Computed values

Q: What does LDA give for the (001) surface of GeSiO4 (P-421m) (16.8 Å film) (remark: doubtful: it includes the strain energy of another functional's geometry)?
A: The γ<sub>surf</sub> is 2.91 J m⁻².

Q: What does PBEsol give for a (101)-oriented BaHo2PdO5 surface (P4/mbm) (4.3 Å film)?
A: The γ<sub>surf</sub> is 1.18 J m⁻².

Task: estimate the r2SCAN+SOC result for Sn<sub>2</sub>ZnBa(001) (No. 63) (film 9.5 angstroms in thickness) (remark: doubtful: it includes the strain energy of another functional's geometry).
Answer: γ<sub>surf</sub> 0.59 J m⁻²

Task: estimate the MS-B86bl result for Ag<sub>2</sub>SrLi<sub>2</sub>P<sub>2</sub>(10-11) (No. 166) (film 11.0 angstroms in thickness) (remark: doubtful: it includes the strain energy of another functional's geometry).
Answer: γ<sub>surf</sub> 1.01 J m⁻²

Q: What does SevenNet-l3i5 (machine-learned potential) give for the (11-20) surface of Mg4Ag3Ge (R-3m) (7.0 Å film)?
A: The γ<sub>surf</sub> is 0.60 J m⁻².

Task: estimate the PBEsol result for the (010) surface of RbCo3O6 (C2/m) (8.4 Å film).
Answer: γ<sub>surf</sub> 1.16 J m⁻²

Q: What does HSE06 give for Nb<sub>2</sub>HfC<sub>3</sub>(10-10) (No. 164) (film 8.3 angstroms in thickness) (remark: doubtful: it includes the strain energy of another functional's geometry)?
A: The γ<sub>surf</sub> is 3.78 J m⁻².

Task: estimate the HSEsol result for Ni<sub>2</sub>CoMo<sub>2</sub>Si<sub>4</sub>(10-10) (No. 164) (film 9.8 angstroms in thickness) (remark: doubtful: it includes the strain energy of another functional's geometry).
Answer: γ<sub>surf</sub> 1.69 J m⁻²

Q: What does rigid-ion Morse (force field) give for the (10-11) surface of BaAl2Ti2O8 (P-3) (4.1 Å film)?
A: The γ<sub>surf</sub> is 1.04 J m⁻².

Q: What does TM give for SnPb<sub>4</sub>S<sub>2</sub>Se<sub>3</sub>(010) (No. 8) (film 4.2 angstroms in thickness) (remark: doubtful: it includes the strain energy of another functional's geometry)?
A: The γ<sub>surf</sub> is 0.29 J m⁻².

Q: What does r2SCAN give for the (110) surface of Co3CuAl4 (P4/mmm) (8.0 Å film)?
A: The γ<sub>surf</sub> is 2.14 J m⁻².

Task: estimate the HSE06 result for Mo<sub>8</sub>Nb<sub>2</sub>Hf(110) (No. 12) (film 9.3 angstroms in thickness) (remark: doubtful: it includes the strain energy of another functional's geometry).
Answer: γ<sub>surf</sub> 3.27 J m⁻²

Task: estimate the PET-MAD-S 1.6 (machine-learned potential) result for Ga<sub>3</sub>NPSb(11-20) (No. 156) (film 5.6 angstroms in thickness).
Answer: γ<sub>surf</sub> 0.38 J m⁻²

Q: What does PBEsol give for the (110) surface of Zr2Ni2In (Cmmm) (3.8 Å film)?
A: The γ<sub>surf</sub> is 2.06 J m⁻².

Task: estimate the HSE06 result for Bi<sub>3</sub>Se<sub>3</sub>O(0001) (No. 176) (film 15.1 angstroms in thickness) (remark: doubtful: it includes the strain energy of another functional's geometry).
Answer: γ<sub>surf</sub> 0.14 J m⁻²

Task: estimate the LDA result for Al<sub>4</sub>Ti<sub>2</sub>Hf(101) (No. 139) (film 4.1 angstroms in thickness) (remark: doubtful: it includes the strain energy of another functional's geometry).
Answer: γ<sub>surf</sub> 1.96 J m⁻²

Q: What does HSE06 give for the (100) surface of Ga3NAsSb (Imm2) (3.7 Å film) (remark: doubtful: it includes the strain energy of another functional's geometry)?
A: The γ<sub>surf</sub> is 0.33 J m⁻².

Q: What does PET-MAD-S 1.6 (machine-learned potential) give for PtSi<sub>2</sub>(100) (No. 58) (film 11.3 angstroms in thickness)?
A: The γ<sub>surf</sub> is 1.90 J m⁻².

Task: estimate the PBEsol result for the (110) surface of Sc2SiSe (Cmcm) (7.6 Å film).
Answer: γ<sub>surf</sub> 1.61 J m⁻²

Q: What does r2SCAN give for VCo(10-10) (No. 194) (film 8.1 angstroms in thickness) (remark: doubtful)?
A: The γ<sub>surf</sub> is 2.83 J m⁻².

Task: estimate the r2SCAN result for Ir<sub>2</sub>Si(001) (No. 62) (film 7.6 angstroms in thickness).
Answer: γ<sub>surf</sub> 2.14 J m⁻²

Q: What does HISS give for Cu<sub>4</sub>Ag<sub>2</sub>Pt(11-20) (No. 160) (film 5.4 angstroms in thickness) (remark: doubtful: it includes the strain energy of another functional's geometry)?
A: The γ<sub>surf</sub> is 1.34 J m⁻².

Task: estimate the WC result for NiSrGe<sub>2</sub>(100) (No. 65) (film 6.2 angstroms in thickness) (remark: doubtful: it includes the strain energy of another functional's geometry).
Answer: γ<sub>surf</sub> 1.08 J m⁻²

In the lab, CaF2 (Fm-3m) shows a surface energy of 0.45 J/m² (298 K).
Task: estimate the r2SCAN+D4 result for CaF<sub>2</sub>(311) (No. 225) (film 11.4 angstroms in thickness).
Answer: γ<sub>surf</sub> 1.19 J m⁻²